Relaxed structures from a DFT study of Mn substituting for Al at the coincidence interface of NiAl(110) with Ta-terminated WC-type TaN(0001)

They can include metastable forms and reference structures, such as a clean host or a free molecule. Learned potentials proposed many of the starting structures, and made any amorphous part.

A periodic cell (Al77MnN60Ni78Ta80, net moment 3.7 μB), relaxed in r2SCAN with the first 66 atoms held:
296
Lattice="-8.5906 8.0993 0 -5.7271 -12.149 0 -0.0582 0.4346 23.472" pbc="T T T"
Ni -6.718 -8.091 0.208
Ni -8.602 -3.862 0.227
Ni -9.191 -7.837 0.317
Ni -6.102 -4.305 0.259
Ni -3.56 -4.176 0.258
Ni -12.082 -3.805 0.308
Ni -11.728 -0.152 0.332
Ni -0.564 -0.095 0.284
Ni -8.913 0.208 0.302
Ni -9.167 4.173 0.252
Ni -5.968 4.305 0.345
Al -4.942 -9.923 0.364
Al -4.818 -6.424 0.356
Al -10.448 -5.653 0.384
Al -2.179 -2.166 0.442
Al -10.343 -2.115 0.378
Al -7.555 -1.764 0.414
Al -1.997 1.885 0.4
Al -10.459 2.085 0.374
Al -7.443 2.376 0.408
Al -7.668 6.096 0.378
Al -4.993 -2.033 0.492
Ni -3.462 -0.178 0.512
Ni -6.156 0.343 0.475
Al -4.598 2.141 0.517
Al -7.687 -6.005 0.758
N -4.347 -6.405 20.047
N -5.057 -9.253 20.054
N -7.192 -7.238 20.104
N -9.377 -5.212 20.108
N -6.496 -4.389 20.088
N -3.619 -3.574 20.053
N -11.529 -3.186 20.069
N -8.662 -2.391 20.101
N -5.774 -1.571 20.094
N -2.891 -0.736 20.09
N -10.801 -0.348 20.075
N -7.946 0.446 20.101
N -5.075 1.257 20.11
N -2.199 2.089 20.079
N -10.095 2.502 20.054
N -7.24 3.281 20.074
N -4.354 4.089 20.077
N -9.35 5.323 20.077
N -6.504 6.116 20.08
N -8.64 8.171 20.066
Ta -6.258 -10.439 21.516
Ta -8.389 -8.433 21.543
Ta -5.473 -7.631 21.539
Ta -10.57 -6.49 21.504
Ta -4.807 -4.744 21.475
Ta -12.706 -4.4 21.525
Ta -6.971 -2.798 21.55
Ta -4.045 -1.955 21.532
Ta -12.017 -1.556 21.528
Ta -1.183 -1.141 21.531
Ta -9.159 -0.771 21.541
Ta -11.3 1.288 21.519
Ta -8.502 2.066 21.524
Ta -5.632 2.887 21.543
Ta -10.563 4.123 21.522
Ta -7.689 4.861 21.549
Ta -7.681 -5.612 21.599
Ta -9.924 -3.611 21.555
Ta -6.274 0.002 21.598
Ta -3.388 0.92 21.597
Ni -3.38 -6.098 2.349
Ni -11.928 -1.97 2.34
Ni -6.303 -10.109 2.407
Al -4.816 -8.114 2.396
Ni -11.884 -5.938 2.377
Al -13.408 -3.988 2.355
Al -4.81 -4.049 2.415
Al -1.966 -4.038 2.375
Al -10.444 -3.921 2.401
Ni -8.965 -1.925 2.431
Al -1.958 -0.01 2.428
Al -10.436 0.057 2.376
Ni -9.017 2.125 2.378
Al -7.603 4.181 2.381
Ni -9.122 6.115 2.383
Al -7.701 -8.068 2.474
Ni -6.168 -6.07 2.541
Al -7.588 -3.966 2.473
Ni -3.46 -2.008 2.512
Ni -6.227 -1.932 2.543
Al -7.605 0.134 2.453
Al -4.807 0.071 2.519
Ni -6.151 2.144 2.495
Ni -3.34 2.054 2.526
Al -4.758 4.153 2.457
Ni -9.134 -5.988 2.583
Ni -11.939 -3.951 4.374
Ni -3.363 -3.963 4.425
Al -13.375 -1.958 4.391
Al -10.486 -1.955 4.414
Al -1.919 -1.971 4.449
Ni -11.91 0.05 4.393
Ni -0.492 0.047 4.41
Al -10.496 2.094 4.399
Ni -9.065 4.129 4.38
Al -7.629 6.146 4.406
Al -7.65 -10.064 4.483
Ni -9.1 -8.02 4.522
Ni -6.224 -8.033 4.459
Al -10.541 -5.992 4.525
Al -7.652 -6.012 4.526
Al -4.749 -6.025 4.467
Ni -9.065 -3.99 4.485
Ni -6.216 -4.015 4.496
Al -7.642 -1.959 4.524
Al -4.814 -1.958 4.541
Ni -3.366 0.045 4.512
Ni -9.051 0.075 4.46
Ni -6.223 0.087 4.543
Al -7.639 2.111 4.476
Al -4.777 2.093 4.536
Ni -6.195 4.109 4.459
Ni -6.201 -10.019 6.433
Al -4.753 -8.017 6.434
Ni -3.334 -5.967 6.443
Al -13.373 -3.97 6.394
Ni -11.936 -1.96 6.423
Al -10.506 0.072 6.439
Al -10.483 4.13 6.429
Al -7.638 -8.008 6.516
Ni -11.973 -5.993 6.521
Ni -6.198 -6.002 6.521
Al -10.525 -3.993 6.476
Al -7.656 -3.978 6.55
Al -4.807 -3.957 6.469
Ni -9.096 -1.969 6.502
Ni -3.326 -1.951 6.505
Al -7.665 0.065 6.545
Al -1.909 0.082 6.452
Ni -9.086 2.102 6.475
Ni -3.332 2.112 6.529
Al -7.617 4.108 6.454
Ni -9.037 6.142 6.452
Ni -9.094 -6.008 6.577
Ni -6.238 -1.937 6.582
Al -4.772 0.074 6.565
Ni -6.21 2.068 6.562
Al -4.798 4.116 6.557
Ni -12.033 -3.993 8.42
Ni -3.389 -3.928 8.381
Ni -11.916 0.035 8.435
Ni -0.477 0.114 8.362
Ni -9.008 4.091 8.406
Al -7.579 -9.974 8.537
Ni -6.132 -7.947 8.478
Al -4.742 -5.946 8.5
Al -10.533 -2.015 8.497
Al -13.389 -1.944 8.455
Al -1.832 -1.91 8.495
Ni -9.167 0.034 8.53
Ni -3.229 0.114 8.542
Al -10.552 2.078 8.475
Ni -9.033 -7.993 8.574
Al -10.579 -6.058 8.575
Al -7.622 -5.934 8.581
Ni -9.152 -4.009 8.571
Ni -6.173 -3.908 8.583
Al -7.699 -1.96 8.59
Al -4.73 -1.878 8.559
Ni -6.23 0.066 8.615
Al -7.694 2.023 8.551
Al -4.716 2.083 8.588
Ni -6.258 4.025 8.601
Al -7.661 6.125 8.582
Al -10.529 4.142 10.191
Ni -12.009 -2.148 10.409
Ni -6.097 -9.723 10.532
Al -4.579 -7.92 10.463
Al -10.83 -4.192 10.501
Mn -13.618 -4.021 10.531
Al -10.587 -0.117 10.549
Al -1.799 0.28 10.546
Al -7.459 -7.735 10.553
Ni -5.976 -5.8 10.602
Ni -3.46 -5.752 10.621
Al -7.689 -4.019 10.575
Al -4.722 -3.606 10.569
Ni -6.376 -1.768 10.646
Al -4.632 -0.079 10.579
Al -7.825 0.214 10.589
Ni -6.015 1.884 10.622
Al -7.69 3.704 10.601
Al -4.729 4.112 10.58
Ni -9.207 -5.933 10.703
Ni -9.17 -2.106 10.661
Ni -2.891 -1.818 10.712
Ni -9.596 2.042 10.747
Ni -3.183 2.245 10.662
Ni -8.975 5.821 10.719
Ni -6.427 5.913 10.729
Ta -6.293 -10.528 12.845
Ta -11.993 -1.514 12.814
Ta -10.55 4.108 12.824
Ta -8.497 -8.461 12.912
Ta -5.636 -7.649 12.888
Ta -10.551 -6.409 12.904
Ta -7.682 -5.67 12.882
Ta -4.844 -4.874 12.917
Ta -12.633 -4.391 12.884
Ta -9.769 -3.573 12.886
Ta -6.976 -2.779 12.902
Ta -4.186 -1.991 12.87
Ta -1.239 -1.181 12.873
Ta -9.116 -0.723 12.905
Ta -6.279 0.063 12.899
Ta -3.43 0.851 12.893
Ta -11.252 1.283 12.874
Ta -8.33 2.087 12.889
Ta -5.571 2.913 12.908
Ta -7.671 4.971 12.953
N -5.079 -9.274 14.317
N -4.356 -6.442 14.348
N -3.649 -3.593 14.317
N -11.483 -3.163 14.329
N -2.935 -0.769 14.332
N -10.79 -0.343 14.338
N -2.224 2.067 14.341
N -10.056 2.48 14.318
N -9.357 5.33 14.34
N -8.636 8.149 14.329
N -7.239 -7.249 14.363
N -9.344 -5.207 14.351
N -6.503 -4.415 14.35
N -8.639 -2.362 14.357
N -5.798 -1.569 14.358
N -7.916 0.463 14.37
N -5.071 1.272 14.357
N -7.209 3.312 14.383
N -4.365 4.119 14.379
N -6.482 6.141 14.374
Ta -11.986 -1.561 15.744
Ta -10.556 4.107 15.74
Ta -6.262 -10.478 15.752
Ta -8.413 -8.454 15.781
Ta -5.548 -7.648 15.761
Ta -10.553 -6.416 15.786
Ta -7.694 -5.615 15.78
Ta -4.83 -4.808 15.766
Ta -12.699 -4.388 15.763
Ta -9.836 -3.581 15.77
Ta -6.977 -2.782 15.78
Ta -4.115 -1.972 15.763
Ta -1.254 -1.157 15.759
Ta -9.122 -0.75 15.777
Ta -6.261 0.056 15.784
Ta -3.4 0.86 15.774
Ta -11.271 1.272 15.756
Ta -8.407 2.086 15.775
Ta -5.546 2.893 15.788
Ta -7.693 4.922 15.788
N -5.066 -9.26 17.197
N -7.217 -7.234 17.221
N -4.352 -6.428 17.2
N -9.358 -5.207 17.224
N -6.505 -4.403 17.219
N -3.632 -3.585 17.198
N -11.508 -3.179 17.206
N -8.646 -2.375 17.222
N -5.782 -1.565 17.222
N -2.919 -0.752 17.213
N -10.795 -0.349 17.205
N -7.929 0.458 17.224
N -5.066 1.266 17.229
N -2.205 2.077 17.214
N -10.08 2.49 17.198
N -7.216 3.292 17.225
N -4.353 4.1 17.226
N -9.367 5.323 17.206
N -6.498 6.135 17.219
N -8.645 8.158 17.201
Ta -6.259 -10.467 18.643
Ta -5.544 -7.632 18.647
Ta -4.829 -4.797 18.636
Ta -12.704 -4.398 18.648
Ta -11.988 -1.561 18.643
Ta -11.273 1.276 18.64
Ta -10.555 4.115 18.636
Ta -8.408 -8.448 18.664
Ta -10.556 -6.428 18.66
Ta -7.693 -5.614 18.682
Ta -9.842 -3.592 18.664
Ta -6.981 -2.779 18.668
Ta -4.109 -1.959 18.656
Ta -1.246 -1.151 18.652
Ta -9.127 -0.759 18.663
Ta -6.261 0.051 18.679
Ta -3.396 0.868 18.673
Ta -8.413 2.076 18.656
Ta -5.548 2.88 18.67
Ta -7.695 4.916 18.659

A periodic cell (Al77MnN60Ni78Ta80, net moment 4.8 μB), relaxed in r2SCAN with the first 66 atoms held:
296
Lattice="-8.5906 8.0993 0 -5.7271 -12.149 0 -0.0582 0.4346 23.472" pbc="T T T"
Ni -6.718 -8.091 0.208
Ni -8.602 -3.862 0.227
Ni -9.191 -7.837 0.317
Ni -6.102 -4.305 0.259
Ni -3.56 -4.176 0.258
Ni -12.082 -3.805 0.308
Ni -11.728 -0.152 0.332
Ni -0.564 -0.095 0.284
Ni -8.913 0.208 0.302
Ni -9.167 4.173 0.252
Ni -5.968 4.305 0.345
Al -4.942 -9.923 0.364
Al -4.818 -6.424 0.356
Al -10.448 -5.653 0.384
Al -2.179 -2.166 0.442
Al -10.343 -2.115 0.378
Al -7.555 -1.764 0.414
Al -1.997 1.885 0.4
Al -10.459 2.085 0.374
Al -7.443 2.376 0.408
Al -7.668 6.096 0.378
Al -4.993 -2.033 0.492
Ni -3.462 -0.178 0.512
Ni -6.156 0.343 0.475
Al -4.598 2.141 0.517
Al -7.687 -6.005 0.758
N -4.347 -6.405 20.047
N -5.057 -9.253 20.054
N -7.192 -7.238 20.104
N -9.377 -5.212 20.108
N -6.496 -4.389 20.088
N -3.619 -3.574 20.053
N -11.529 -3.186 20.069
N -8.662 -2.391 20.101
N -5.774 -1.571 20.094
N -2.891 -0.736 20.09
N -10.801 -0.348 20.075
N -7.946 0.446 20.101
N -5.075 1.257 20.11
N -2.199 2.089 20.079
N -10.095 2.502 20.054
N -7.24 3.281 20.074
N -4.354 4.089 20.077
N -9.35 5.323 20.077
N -6.504 6.116 20.08
N -8.64 8.171 20.066
Ta -6.258 -10.439 21.516
Ta -8.389 -8.433 21.543
Ta -5.473 -7.631 21.539
Ta -10.57 -6.49 21.504
Ta -4.807 -4.744 21.475
Ta -12.706 -4.4 21.525
Ta -6.971 -2.798 21.55
Ta -4.045 -1.955 21.532
Ta -12.017 -1.556 21.528
Ta -1.183 -1.141 21.531
Ta -9.159 -0.771 21.541
Ta -11.3 1.288 21.519
Ta -8.502 2.066 21.524
Ta -5.632 2.887 21.543
Ta -10.563 4.123 21.522
Ta -7.689 4.861 21.549
Ta -7.681 -5.612 21.599
Ta -9.924 -3.611 21.555
Ta -6.274 0.002 21.598
Ta -3.388 0.92 21.597
Ni -3.381 -6.101 2.349
Ni -11.927 -1.97 2.342
Ni -6.304 -10.111 2.409
Al -4.818 -8.116 2.396
Ni -11.885 -5.939 2.377
Al -4.812 -4.052 2.413
Al -13.407 -3.99 2.357
Al -1.967 -4.041 2.372
Al -10.446 -3.922 2.401
Ni -8.964 -1.927 2.43
Al -1.958 -0.011 2.43
Al -10.434 0.055 2.373
Ni -9.015 2.124 2.376
Al -7.602 4.18 2.377
Ni -9.121 6.114 2.38
Al -7.702 -8.072 2.473
Ni -6.168 -6.073 2.539
Al -7.589 -3.969 2.472
Ni -3.462 -2.011 2.51
Ni -6.229 -1.933 2.541
Al -7.604 0.131 2.453
Al -4.807 0.068 2.521
Ni -3.341 2.049 2.528
Ni -6.15 2.142 2.494
Al -4.757 4.15 2.457
Ni -9.135 -5.991 2.581
Ni -11.939 -3.955 4.38
Ni -3.366 -3.969 4.421
Al -13.374 -1.962 4.392
Al -10.484 -1.959 4.413
Al -1.917 -1.975 4.441
Ni -11.909 0.048 4.388
Ni -0.491 0.045 4.415
Al -10.496 2.09 4.392
Ni -9.062 4.122 4.37
Al -7.63 6.142 4.405
Al -7.65 -10.069 4.487
Ni -9.102 -8.027 4.522
Ni -6.225 -8.035 4.458
Al -10.541 -5.998 4.521
Al -7.654 -6.018 4.524
Al -4.752 -6.027 4.467
Ni -9.066 -3.994 4.479
Ni -6.217 -4.02 4.497
Al -7.644 -1.965 4.525
Al -4.818 -1.964 4.537
Ni -3.37 0.04 4.518
Ni -9.051 0.072 4.457
Ni -6.223 0.078 4.548
Al -7.637 2.105 4.472
Al -4.779 2.085 4.539
Ni -6.197 4.102 4.455
Ni -6.192 -10.025 6.437
Al -4.746 -8.021 6.426
Ni -3.328 -5.974 6.435
Al -13.375 -3.976 6.405
Ni -11.929 -1.967 6.416
Al -10.505 0.064 6.436
Al -10.481 4.122 6.413
Al -7.62 4.103 6.448
Ni -9.046 6.138 6.448
Al -7.641 -8.016 6.512
Ni -11.969 -5.995 6.513
Ni -6.201 -6.014 6.521
Al -10.521 -3.999 6.473
Al -7.661 -3.989 6.544
Al -4.808 -3.956 6.477
Ni -9.097 -1.977 6.506
Ni -3.315 -1.96 6.478
Al -7.669 0.057 6.543
Al -1.903 0.08 6.457
Ni -9.088 2.093 6.467
Ni -3.337 2.106 6.528
Ni -9.099 -6.021 6.575
Ni -6.246 -1.949 6.578
Al -4.776 0.055 6.588
Ni -6.218 2.06 6.558
Al -4.803 4.108 6.555
Ni -12.026 -4.017 8.432
Ni -3.361 -3.972 8.361
Al -13.359 -1.941 8.441
Ni -11.908 0.035 8.432
Ni -0.476 0.11 8.408
Ni -9.027 4.088 8.398
Al -7.583 -9.97 8.525
Ni -6.122 -7.966 8.468
Al -4.74 -5.962 8.496
Al -10.533 -2.026 8.505
Al -1.87 -1.912 8.489
Ni -9.171 0.024 8.529
Ni -3.213 0.146 8.538
Al -10.548 2.071 8.478
Al -7.671 6.094 8.536
Ni -9.039 -8 8.578
Al -10.576 -6.07 8.572
Al -7.624 -5.954 8.579
Ni -9.147 -4.018 8.563
Ni -6.188 -3.95 8.57
Al -7.682 -1.971 8.595
Mn -4.721 -1.887 8.584
Ni -6.274 0.084 8.617
Al -7.708 2.031 8.55
Al -4.728 2.079 8.586
Ni -6.265 4.023 8.601
Al -10.533 4.161 10.196
Al -13.569 -4.019 10.438
Ni -6.097 -9.765 10.492
Al -4.582 -7.94 10.462
Al -7.44 -7.765 10.548
Al -10.767 -4.223 10.508
Ni -11.99 -2.207 10.454
Al -10.591 -0.118 10.549
Al -1.825 0.283 10.548
Ni -5.989 -5.808 10.595
Ni -3.474 -5.752 10.621
Al -7.689 -4.018 10.575
Al -4.73 -3.592 10.555
Al -4.646 -0.093 10.562
Al -7.841 0.232 10.593
Ni -6.022 1.89 10.623
Al -7.701 3.721 10.598
Al -4.749 4.117 10.582
Ni -9.155 -5.972 10.698
Ni -9.176 -2.109 10.668
Ni -6.412 -1.752 10.674
Ni -2.887 -1.806 10.741
Ni -3.188 2.25 10.655
Ni -8.971 5.881 10.702
Ni -6.448 5.949 10.701
Ni -9.611 2.059 10.758
Ta -6.284 -10.523 12.836
Ta -11.99 -1.504 12.828
Ta -10.551 4.108 12.827
Ta -8.499 -8.458 12.906
Ta -5.631 -7.643 12.89
Ta -10.556 -6.405 12.899
Ta -7.682 -5.668 12.883
Ta -4.846 -4.868 12.916
Ta -12.636 -4.391 12.887
Ta -9.776 -3.562 12.894
Ta -6.981 -2.781 12.91
Ta -4.194 -1.993 12.869
Ta -1.244 -1.182 12.885
Ta -9.116 -0.72 12.907
Ta -6.281 0.065 12.9
Ta -3.427 0.85 12.886
Ta -11.255 1.286 12.875
Ta -8.331 2.09 12.887
Ta -5.57 2.911 12.91
Ta -7.668 4.972 12.952
N -5.078 -9.271 14.322
N -4.355 -6.438 14.349
N -9.347 -5.205 14.35
N -3.651 -3.592 14.319
N -11.483 -3.163 14.331
N -2.934 -0.769 14.329
N -10.79 -0.34 14.341
N -2.223 2.068 14.334
N -10.056 2.481 14.319
N -9.358 5.33 14.342
N -8.64 8.15 14.332
N -7.239 -7.247 14.362
N -6.505 -4.413 14.354
N -8.64 -2.359 14.361
N -5.8 -1.567 14.36
N -7.916 0.465 14.372
N -5.07 1.272 14.355
N -7.208 3.315 14.382
N -4.365 4.121 14.375
N -6.48 6.145 14.369
Ta -11.987 -1.56 15.749
Ta -10.556 4.107 15.741
Ta -6.262 -10.476 15.75
Ta -8.413 -8.453 15.778
Ta -5.549 -7.647 15.762
Ta -10.553 -6.415 15.785
Ta -7.695 -5.614 15.78
Ta -4.83 -4.807 15.767
Ta -12.7 -4.386 15.763
Ta -9.837 -3.581 15.773
Ta -6.977 -2.78 15.784
Ta -4.115 -1.971 15.763
Ta -1.253 -1.156 15.762
Ta -9.123 -0.748 15.779
Ta -6.26 0.058 15.785
Ta -3.4 0.862 15.772
Ta -11.271 1.273 15.758
Ta -8.407 2.088 15.776
Ta -5.546 2.894 15.787
Ta -7.692 4.923 15.788
N -5.067 -9.259 17.198
N -7.217 -7.233 17.22
N -4.352 -6.427 17.2
N -9.358 -5.207 17.225
N -6.505 -4.402 17.22
N -3.632 -3.584 17.199
N -11.509 -3.179 17.207
N -8.647 -2.373 17.224
N -5.782 -1.564 17.223
N -2.919 -0.751 17.213
N -10.795 -0.348 17.206
N -7.929 0.459 17.225
N -5.066 1.267 17.229
N -2.204 2.078 17.212
N -10.08 2.491 17.199
N -7.215 3.293 17.225
N -4.353 4.101 17.225
N -9.367 5.324 17.207
N -6.498 6.136 17.218
N -8.645 8.159 17.201
Ta -6.259 -10.467 18.643
Ta -5.544 -7.631 18.647
Ta -4.829 -4.796 18.637
Ta -12.704 -4.398 18.648
Ta -11.989 -1.56 18.644
Ta -11.274 1.276 18.64
Ta -10.555 4.115 18.637
Ta -8.408 -8.448 18.663
Ta -10.556 -6.427 18.659
Ta -7.693 -5.614 18.682
Ta -9.842 -3.591 18.665
Ta -6.981 -2.778 18.669
Ta -4.109 -1.958 18.656
Ta -1.246 -1.15 18.652
Ta -9.127 -0.758 18.664
Ta -6.26 0.051 18.68
Ta -3.396 0.868 18.673
Ta -8.413 2.076 18.657
Ta -5.548 2.88 18.67
Ta -7.695 4.916 18.659

A periodic cell (Al77MnN60Ni78Ta80, net moment 4.2 μB), relaxed in r2SCAN with the first 66 atoms held:
296
Lattice="-8.5906 8.0993 0 -5.7271 -12.149 0 -0.0582 0.4346 23.472" pbc="T T T"
Ni -6.718 -8.091 0.208
Ni -8.602 -3.862 0.227
Ni -9.191 -7.837 0.317
Ni -6.102 -4.305 0.259
Ni -3.56 -4.176 0.258
Ni -12.082 -3.805 0.308
Ni -11.728 -0.152 0.332
Ni -0.564 -0.095 0.284
Ni -8.913 0.208 0.302
Ni -9.167 4.173 0.252
Ni -5.968 4.305 0.345
Al -4.942 -9.923 0.364
Al -4.818 -6.424 0.356
Al -10.448 -5.653 0.384
Al -2.179 -2.166 0.442
Al -10.343 -2.115 0.378
Al -7.555 -1.764 0.414
Al -1.997 1.885 0.4
Al -10.459 2.085 0.374
Al -7.443 2.376 0.408
Al -7.668 6.096 0.378
Al -4.993 -2.033 0.492
Ni -3.462 -0.178 0.512
Ni -6.156 0.343 0.475
Al -4.598 2.141 0.517
Al -7.687 -6.005 0.758
N -4.347 -6.405 20.047
N -5.057 -9.253 20.054
N -7.192 -7.238 20.104
N -9.377 -5.212 20.108
N -6.496 -4.389 20.088
N -3.619 -3.574 20.053
N -11.529 -3.186 20.069
N -8.662 -2.391 20.101
N -5.774 -1.571 20.094
N -2.891 -0.736 20.09
N -10.801 -0.348 20.075
N -7.946 0.446 20.101
N -5.075 1.257 20.11
N -2.199 2.089 20.079
N -10.095 2.502 20.054
N -7.24 3.281 20.074
N -4.354 4.089 20.077
N -9.35 5.323 20.077
N -6.504 6.116 20.08
N -8.64 8.171 20.066
Ta -6.258 -10.439 21.516
Ta -8.389 -8.433 21.543
Ta -5.473 -7.631 21.539
Ta -10.57 -6.49 21.504
Ta -4.807 -4.744 21.475
Ta -12.706 -4.4 21.525
Ta -6.971 -2.798 21.55
Ta -4.045 -1.955 21.532
Ta -12.017 -1.556 21.528
Ta -1.183 -1.141 21.531
Ta -9.159 -0.771 21.541
Ta -11.3 1.288 21.519
Ta -8.502 2.066 21.524
Ta -5.632 2.887 21.543
Ta -10.563 4.123 21.522
Ta -7.689 4.861 21.549
Ta -7.681 -5.612 21.599
Ta -9.924 -3.611 21.555
Ta -6.274 0.002 21.598
Ta -3.388 0.92 21.597
Ni -3.381 -6.108 2.349
Ni -11.929 -1.977 2.338
Ni -6.304 -10.12 2.409
Al -4.82 -8.123 2.391
Ni -11.887 -5.946 2.38
Al -4.814 -4.06 2.414
Al -13.409 -3.998 2.359
Al -1.97 -4.046 2.374
Al -10.448 -3.93 2.401
Ni -8.966 -1.935 2.43
Al -10.433 0.048 2.371
Al -1.958 -0.019 2.432
Ni -9.018 2.117 2.378
Al -7.608 4.174 2.38
Ni -9.124 6.107 2.382
Al -7.708 -8.082 2.469
Ni -6.172 -6.08 2.538
Al -7.593 -3.978 2.474
Ni -3.464 -2.017 2.512
Ni -6.233 -1.944 2.542
Al -7.608 0.124 2.451
Al -4.814 0.059 2.519
Ni -3.345 2.037 2.527
Ni -6.158 2.137 2.495
Al -4.762 4.142 2.458
Ni -9.139 -6.001 2.581
Ni -6.228 -8.056 4.447
Ni -11.938 -3.97 4.385
Ni -3.37 -3.985 4.426
Al -13.374 -1.98 4.39
Al -10.485 -1.975 4.409
Al -1.926 -1.988 4.45
Ni -11.909 0.031 4.374
Ni -0.492 0.03 4.424
Al -10.502 2.078 4.397
Ni -9.072 4.109 4.377
Al -7.635 6.129 4.409
Al -7.652 -10.087 4.485
Ni -9.108 -8.044 4.519
Al -10.545 -6.016 4.523
Al -7.657 -6.037 4.524
Al -4.753 -6.046 4.463
Ni -9.071 -4.013 4.484
Ni -6.226 -4.038 4.497
Al -7.652 -1.982 4.526
Al -4.825 -1.98 4.539
Ni -3.377 0.028 4.513
Ni -9.056 0.059 4.457
Ni -6.238 0.062 4.543
Al -7.648 2.092 4.477
Al -4.792 2.072 4.531
Ni -6.207 4.09 4.46
Ni -6.188 -10.057 6.437
Al -4.75 -8.051 6.409
Ni -3.345 -5.995 6.446
Al -13.369 -4.003 6.417
Ni -11.921 -1.997 6.411
Al -10.508 0.044 6.428
Al -10.502 4.104 6.429
Al -7.644 -8.046 6.501
Ni -11.973 -6.03 6.516
Ni -6.199 -6.04 6.519
Al -10.526 -4.03 6.485
Al -7.665 -4.013 6.548
Al -4.817 -3.991 6.469
Ni -9.113 -2.001 6.512
Ni -3.344 -1.977 6.5
Al -7.68 0.034 6.549
Al -1.914 0.053 6.457
Ni -9.102 2.075 6.478
Ni -3.356 2.079 6.512
Al -7.632 4.078 6.455
Ni -9.051 6.119 6.452
Ni -9.097 -6.048 6.574
Ni -6.255 -1.973 6.581
Al -4.793 0.043 6.56
Ni -6.229 2.036 6.561
Al -4.809 4.081 6.557
Ni -6.13 -8.03 8.432
Ni -3.418 -3.963 8.387
Al -13.32 -1.977 8.449
Ni -11.917 0.016 8.38
Ni -0.485 0.097 8.409
Ni -9.044 4.052 8.403
Al -7.618 -10.025 8.487
Al -4.759 -6.014 8.535
Ni -12.019 -4.081 8.46
Al -10.557 -2.066 8.534
Al -1.857 -1.948 8.485
Ni -9.191 -0.009 8.542
Ni -3.26 0.069 8.524
Al -10.576 2.042 8.489
Al -7.68 6.051 8.536
Ni -9.031 -8.036 8.575
Al -10.569 -6.115 8.572
Al -7.608 -5.992 8.575
Ni -9.148 -4.055 8.569
Ni -6.181 -3.949 8.567
Al -7.71 -1.991 8.592
Al -4.755 -1.907 8.56
Ni -6.251 0.046 8.616
Al -7.717 1.996 8.551
Al -4.732 2.053 8.584
Ni -6.271 3.987 8.612
Al -10.563 4.096 10.196
Ni -6.13 -9.924 10.375
Al -13.599 -4.11 10.446
Mn -4.595 -8.038 10.512
Al -7.373 -7.866 10.534
Al -10.735 -4.33 10.534
Ni -11.998 -2.332 10.539
Al -1.86 0.226 10.536
Ni -6.044 -5.822 10.617
Al -7.692 -4.014 10.571
Al -4.765 -3.623 10.572
Ni -6.392 -1.764 10.649
Al -10.651 -0.164 10.553
Al -4.65 -0.089 10.577
Al -7.848 0.206 10.593
Ni -6.031 1.883 10.62
Al -7.73 3.689 10.6
Al -4.738 4.112 10.579
Ni -9.02 -6.046 10.677
Ni -3.52 -5.774 10.664
Ni -9.176 -2.119 10.668
Ni -2.931 -1.867 10.694
Ni -3.196 2.222 10.65
Ni -9.025 5.818 10.696
Ni -6.498 5.905 10.705
Ni -9.638 2.003 10.768
Ta -6.27 -10.506 12.799
Ta -10.543 4.11 12.829
Ta -8.505 -8.445 12.9
Ta -5.612 -7.634 12.891
Ta -10.55 -6.401 12.89
Ta -7.679 -5.661 12.889
Ta -4.836 -4.871 12.928
Ta -12.631 -4.38 12.89
Ta -9.776 -3.55 12.895
Ta -6.977 -2.777 12.904
Ta -4.186 -1.988 12.869
Ta -11.977 -1.495 12.856
Ta -1.235 -1.178 12.877
Ta -9.113 -0.718 12.91
Ta -6.277 0.065 12.899
Ta -3.422 0.861 12.887
Ta -11.245 1.281 12.882
Ta -8.329 2.086 12.891
Ta -5.57 2.913 12.906
Ta -7.666 4.973 12.946
N -5.071 -9.264 14.323
N -9.345 -5.199 14.349
N -3.645 -3.589 14.32
N -11.48 -3.159 14.338
N -2.93 -0.765 14.325
N -2.22 2.075 14.326
N -10.05 2.485 14.326
N -9.354 5.333 14.338
N -8.635 8.158 14.32
N -7.237 -7.242 14.364
N -4.349 -6.438 14.355
N -6.501 -4.409 14.356
N -8.636 -2.355 14.363
N -5.795 -1.565 14.358
N -10.782 -0.336 14.355
N -7.912 0.467 14.374
N -5.067 1.276 14.353
N -7.205 3.317 14.381
N -4.364 4.127 14.371
N -6.477 6.148 14.364
Ta -6.26 -10.472 15.741
Ta -10.552 4.111 15.743
Ta -8.411 -8.45 15.775
Ta -5.548 -7.644 15.764
Ta -10.551 -6.411 15.781
Ta -7.694 -5.611 15.781
Ta -4.827 -4.804 15.77
Ta -12.698 -4.384 15.762
Ta -9.834 -3.578 15.774
Ta -6.973 -2.778 15.783
Ta -4.112 -1.968 15.762
Ta -11.984 -1.557 15.756
Ta -1.25 -1.152 15.757
Ta -9.118 -0.745 15.782
Ta -6.256 0.06 15.784
Ta -3.396 0.865 15.769
Ta -11.267 1.277 15.763
Ta -8.403 2.091 15.777
Ta -5.543 2.897 15.785
Ta -7.69 4.927 15.785
N -5.067 -9.258 17.198
N -7.216 -7.231 17.22
N -4.35 -6.424 17.203
N -9.357 -5.205 17.225
N -6.503 -4.4 17.221
N -3.629 -3.581 17.2
N -11.507 -3.179 17.209
N -8.644 -2.372 17.225
N -5.78 -1.562 17.223
N -2.916 -0.748 17.211
N -10.792 -0.346 17.21
N -7.926 0.461 17.226
N -5.063 1.269 17.227
N -2.202 2.08 17.209
N -10.077 2.494 17.201
N -7.213 3.296 17.224
N -4.351 4.103 17.223
N -9.364 5.327 17.205
N -6.496 6.137 17.216
N -8.644 8.162 17.197
Ta -6.259 -10.466 18.64
Ta -5.544 -7.63 18.648
Ta -4.828 -4.795 18.638
Ta -12.703 -4.397 18.648
Ta -11.988 -1.56 18.646
Ta -11.272 1.278 18.642
Ta -10.553 4.117 18.637
Ta -8.407 -8.447 18.662
Ta -10.556 -6.427 18.659
Ta -7.692 -5.613 18.682
Ta -9.841 -3.591 18.666
Ta -6.979 -2.777 18.669
Ta -4.108 -1.957 18.656
Ta -1.245 -1.149 18.651
Ta -9.126 -0.757 18.665
Ta -6.259 0.052 18.679
Ta -3.395 0.869 18.671
Ta -8.412 2.077 18.657
Ta -5.546 2.881 18.669
Ta -7.694 4.917 18.658
